First-principles data

* Zn2CdMg3O6 (Pm, monoclinic): vdW-DF-cx formation energy -2.08 eV/atom